{"formula": "a free-standing (111) film of 5 cation layers cut from cubic (fluorite, Fm-3m) CeO2", "case": "with 3 NH3 taken up on each face per 51 Å² cell", "xc": "one-shot HSE06 on r2SCAN+rVV10 orbitals and geometries", "remark": "this method missed its lab check; some molecules are loosely bound and turn easily; sensitive to the arrangement of H; the k-mesh can miss a band edge", "ionisation energy from the bulk band edge (mean of both faces) [eV]": 5.78}
{"formula": "europium-doped Hf0.5Zr0.5O2 in the polar Pca2_1 phase, Eu on 18.8% of cation sites with compensating V_O on 4.69% of O sites", "case": "stress-free, one quasi-random Hf13Zr13Eu6O61 cell", "xc": "r2SCAN+rVV10", "remark": "the polar phase is strongly distorted; a more distorted form of the stress-free polar phase is lower", "mean displacement of the anions along the polar axis from the cubic fluorite positions [Å]": 0.228}
{"formula": "clean Ge(100)-p(2×2) buckled-dimer surface after addition of 0.8 HCl per nm²", "case": "recoil ejection of Cl from the surface, kick along the outward normal to the Cl atom, which has 1 Cl-Ge bond to the surface and is outermost, 1.28 nm² cell at 0 K", "xc": "r2SCAN molecular dynamics", "remark": "this method missed its lab check on differences between elements' cohesive energies", "recoil energy threshold [eV]": 3.93, "threshold recoil energy normalized to the frozen-atom removal energy": 1.08}
{"formula": "Ge at the Σ13 (31-40)[0001] symmetric tilt grain boundary in hcp Ru", "case": "one solute atom per 0.83 nm²", "xc": "DFT (PBEsol)", "remark": "only its sign in r2SCAN was checked against measurements", "Rice-Wang change in work of separation per solute atom, solute left in its as-cleaved position (negative if embrittling) [eV]": -0.98}
{"formula": "Sn–O bond cleavage in Sn(OH)3-OSn(OH)3 (SnO2 cluster model) by HF2⁻ and NH4⁺ in aqueous solution", "case": "3 further explicit waters, etchant at 1 mol/L, its parts already together, a path on which the metal first binds the new group", "xc": "LC-ωPBE-D3(BJ)/SMD//B3LYP-D4", "remark": "this method missed its lab check; includes the metal's uptake of water; the metal may hold too few waters; forms with a further bridge, which can be much lower, were left out", "ΔG(separated reactants → reactant complex) at 25 °C [kJ/mol]": -87.4, "G(TS1) − G(separated reactants) for Sn–F bond formation with H transfer at 25 °C [kJ/mol]": -69.9, "relative Gibbs energy of intermediate 1 (bond intact, new group other than H2O on the metal center, 25 °C, separated reactants = 0) [kJ/mol]": -123.1, "ΔG of TS2 vs. separated reactants (Sn–F formation, 25 °C) [kJ/mol]": -84.2, "free energy of intermediate 2, with the bond unbroken and a new non-aqua ligand on the metal centre, relative to the isolated reactants at 25 °C [kJ/mol]": -144.6, "Gibbs free energy of TS3 (Sn-O bond cleavage) relative to the separated reactants at 25 °C [kJ/mol]": -91.6}
{"formula": "cubic yttrium(III) oxide", "case": "native O interstitial, net spin 0 μB at charge 0 and 1 μB at charge -1, in a metastable form at charge 0", "xc": "HISS", "remark": "a lower electronic state was found; one charge is never the lowest (negative U); one vibration describes it poorly; from an extrapolated curve; such values missed their lab check", "S (q = -1, from the q = 0 geometry)": 150}
{"formula": "CHCHCHCHCCH/Cu(111)", "xc": "rev-vdW-DF2", "shortest adsorbate-to-substrate C–Cu bond distance [Å]": 1.99, "maximum C–C bond distance in the adsorbate [Å]": 1.44}
{"formula": "bare anatase TiO2(101)", "case": "reaction Ti(CF3COO)3* + CF3COOH(g) → Ti(CF3COO)4* + H* (on O) at a top Ti atom (originally bonded to 5 O), 1.55 nm² cell", "xc": "ωB97M-V//r2SCAN+rVV10", "remark": "not checked against measurements; a state may be metastable; the last uptake includes an O atom's return to its site", "ligand-uptake reaction energy [eV]": -1.57}
{"formula": "H-terminated Si(111) (one H per surface Si atom)", "case": "ordered monolayer of the alkene C8H3F5 (Si-H* + R-CH=CH2 → Si-CH2CH2R*, R = pentafluorophenyl), 3.13 molecules per nm², 2 per cell", "xc": "rev-vdW-DF2", "remark": "this kind of calculation missed its lab check", "film thickness from the topmost atom of the uncoated substrate to the topmost atom of the monolayer, ignoring hydrogen [Å]": 8.3}
{"formula": "divanadium nitride (V2N)", "sg": "P-31m", "case": "vacancy-mediated Cr diffusion, on V's site, paired with a vacancy of V", "xc": "r2SCAN meta-GGA", "chromium Bader net charge in the minimum-energy state [e]": 0.70, "magnetic moment of Cr in the lowest-energy state [μ_B]": 1.83, "relaxation volume Ω_rel of the lowest-energy state [Å3]": -3.2, "closest Cr-N contact in the lowest-energy structure [Å]": 1.94}
{"formula": "RuO2(110)-supported Ag_4 cluster (bare support)", "case": "lowest form found, unreacted with the surface", "xc": "r2SCAN+rVV10", "remark": "this method missed its lab check; the slab's magnetism may be an artefact", "island binding energy per atom with respect to well-separated adatoms (> 0 if bound) [eV]": 0.80, "energy to remove one atom from the cluster as an isolated adatom [eV]": 1.01, "E_form per atom (vs. bulk metal) [eV]": 0.66, "mean adsorption energy per atom relative to free atoms (positive = exothermic) [eV]": 2.51, "E_2 + E_2 − EN (adsorbed clusters, N the total number of atoms) [eV]": 0.84}
{"formula": "IGZO (InGaZnO4)", "sg": "P2/m", "case": "Re on the Ga site, Ga and Zn ordered in rows, charge +1, spin 3/2, about C1 symmetry, nucleus: O with 1 Ga at 1.87 Å, 1 Re at 1.99 Å and 1 Zn at 2.08 Å, 1.99 Å from the atom with the most spin", "xc": "r2SCAN on HSE06 geometries", "remark": "in a test radical the isotropic part was over 25% off the all-electron value", "isotropic hyperfine parameter a for ¹⁷O [MHz]": -30.4, "uniaxial hyperfine constant b of the oxygen-17 nucleus (A∥ = a + 2b) [MHz]": 3.91}
{"formula": "amorphous In-Zn oxide (In:Zn = 2:1)", "case": "Zn atom (bonded to 3 O; to 4 O without the defect; 3.25 Å from the defect) at interstitial H (charge -1; as a hydroxyl; nearest metals In at 2.2 Å, In at 2.5 Å, Zn at 2.5 Å, In at 2.9 Å and Zn at 3.2 Å)", "xc": "r2SCAN meta-GGA", "remark": "not checked against measurements; a learned potential made the glass; it may ionize in a larger cell; metals trap two of the electrons, and in HSE06 such forms are almost never as stable as charge +1; without the cell's charged background, about 0.2 eV higher per unit of positive charge; with the core hole its sign may differ", "initial-state Zn 1s core-level shift (CLS) from the mean Zn binding energy in the defect-free film [eV]": 0.91, "Zn 1s BE shift (initial state only, same atom, defective minus pristine) [eV]": 0.80}
{"formula": "reaction HCl* → Cl* + H* on Ni-terminated δ-Ni2Si(100) (axes b < a < c) precovered with 3.8 SiCl per nm²", "case": "1.05 nm² cell", "xc": "rev-vdW-DF2", "Cl–H distance in the transition state, breaking bond [Å]": 1.47, "ν‡ (magnitude of the imaginary frequency, fixed slab) [cm-1]": 72, "q_ads(TS), net Bader charge [e]": -0.13, "zero-point vibrational energy correction to the forward reaction barrier [eV]": -0.09}
{"formula": "Ga-Zn-O in the amorphous phase (Ga:Zn at. ratio 1:1)", "case": "Ga atom (bonded to 5 O; 2.96 Å from the defect) at interstitial H (charge -1; as a hydroxyl; nearest metals Zn at 2.2 Å, Zn at 2.5 Å, Ga at 2.7 Å, Ga at 2.8 Å and Ga at 3.0 Å)", "xc": "HSE06 on r2SCAN geometries", "remark": "such values missed their lab check; a learned potential made the glass; metals trap two of the electrons", "⁷¹Ga quadrupolar coupling constant C_Q [MHz]": -20.4}
{"formula": "o-hafnium dioxide", "sg": "Pca21", "case": "defect pair of La on the Hf site and C on the O site, charge 0, spin 1/2, on the O site with 4 Hf at a mean 2.18 Å, about C1 symmetry, nucleus: O with 1 C at 1.41 Å and 3 Hf at 2.27 to 2.32 Å, 1.41 Å from the atom with the most spin", "xc": "HSE06 hybrid DFT", "remark": "the electron may be partly the host's own", "integrated p spin density inside the atomic PAW sphere [electrons]": 0.099}
{"formula": "MoOCl3* → MoOCl2* + Cl* on Mo(110) precovered with 10.7 CO/nm²", "case": "1.12 nm² cell", "xc": "harmonic transition-state theory on RPBE//rev-vdW-DF2", "remark": "an adsorbed state may be short-lived; it may split as it lands; the saddle has no imaginary mode on a rigid slab; may be too fast, as any rise to the separated fragments isn't counted; the reactant is unbound in this method, so this means little", "log₁₀ of the forward rate constant kf (s⁻¹) at 200 °C": 12.8, "log₁₀ of the forward rate constant kf (s⁻¹) at 300 °C": 12.8, "log₁₀ of the forward rate constant kf (s⁻¹) at 400 °C": 12.7}
{"formula": "amorphous CaMgSi2O6", "case": "reaction Ca-O + HF → Ca-F + H-O of one molecule with one Ca-O bond, at one 2.43 Å bond picked as typical, with the attacked Ca bonded to 7 O, and the leaving O to 1 Si and 3 Ca at angles of 105°, 110° and 117° to the bond", "xc": "PBE0-D3(BJ) on r2SCAN+rVV10 geometries", "remark": "a learned potential made the glass", "computed HOMO–LUMO gap at Γ of the initial molecule-free cell [eV]": 6.59, "computed Eg(Γ) of the cell in the reactant complex [eV]": 6.56, "computed HOMO–LUMO gap of the transition-state cell at Γ [eV]": 6.59, "computed zone-centre energy gap of the cell at the product geometry [eV]": 6.62}
{"formula": "transition state in the aqueous oxidation of the Si-Si bond of SiH2-Si on an edge of a ten-atom cage cut from silicon and capped with H, as on a (100) face (a cluster model of silicon) by H2SO5", "case": "3 further explicit waters, etchant at 1 mol/L, its parts already together, one-step oxidation; at this point: 2 Si-O bonds form, Si-Si breaks, O-O breaks and 2 H transfers", "xc": "B3LYP-D4/C-PCM", "Si-Si bond distance (bond to the leaving group) [Å]": 2.442, "imaginary-mode frequency νi (magnitude) [cm-1]": 532, "forming Si–O bond distance [Å]": 1.857, "angle between the forming bond and the leaving-group bond [°]": 73}
{"formula": "Pca2_1 HfO2 (111) slab in vacuum (6 cation layers)", "case": "polar axis c, 1×2 cell, with 2 × (OH⁻ added on the positive face and H⁺ added on the negative face), doped with 2 Y for Hf and 1 O vacancy per 90 Å² cell, dopants in the outermost cation layer at the polarization's positive face", "xc": "r2SCAN+rVV10", "remark": "this method missed its lab check", "yttrium segregation energy with respect to the slab center (negative values favor segregation) [eV per Y]": -1.748}
{"formula": "disilicon dinitride oxide (Si2N2O)", "sg": "Cmc21", "case": "defect pair of Al on the Si site and Al on the Si site, charge -1, spin 1/2, about C1 symmetry, nucleus: Si with 1 O at 1.63 Å and 3 N at 1.71 to 1.73 Å, 4.33 Å from the atom with the most spin", "xc": "r2SCAN on HSE06 geometries", "remark": "the isotropic part lacks core polarization", "Fermi-contact hyperfine coupling a for silicon-29 [MHz]": -4.67, "anisotropic ²⁹Si hyperfine constant b (A∥ = a + 2b) [MHz]": -0.66}
{"formula": "ZnEt2 adsorbed on GaAs(110), with one OH on each top Ga and one H on each top As", "case": "coverage 0.74 per nm², intact", "xc": "r2SCAN+rVV10", "remark": "the surface is metastable, as it has a lower form", "surface deformation energy [eV]": 0.09, "energy cost of distorting the adsorbate from its free geometry to its adsorbed geometry [eV]": 0.18, "interaction term of the adsorption energy, with adsorbate and surface in their deformed geometries [eV]": -1.15, "dispersion component of the adsorption energy from the nonlocal correlation functional [eV]": -0.38}
{"formula": "dried amorphous SiO2, with strained, exposed Si and 1.4 free OH per nm²", "case": "Si atom (in C2H8NSi; bonded to 2 H and N, and to O of the surface) of reacted SiH3(NMe2) (split into C2H8NSi (on O) and H (on Si)), coverage 0.69 per nm²", "xc": "r2SCAN ΔSCF on r2SCAN+rVV10 geometries", "remark": "its lab check passed, but had no case like this; one small patch, and a learned potential made the glass; the surface is metastable, as it has a lower form; other products may be lower", "EB(Si 2p3/2) (adsorbate-free surface E_vac = 0, calibrated to one experimental line) [eV]": 107.30, "Si 2p3/2 binding energy shift relative to the substrate peak [eV]": -1.51, "initial-state contribution to the Si 2p3/2 core-level shift relative to the substrate peak [eV]": -1.33, "Si 2p3/2 core-level shift from the substrate line (final-state part only) [eV]": -0.18}
{"formula": "Ru2Al3", "sg": "I4/mmm", "case": "vacancy-mediated Ni diffusion, on Al's site, paired with a vacancy of Al", "xc": "RPBE on r2SCAN geometries", "remark": "the same calculation in r2SCAN missed its lab check; an upper bound", "activation energy for diffusion with a frozen-in vacancy concentration [eV]": 0.73}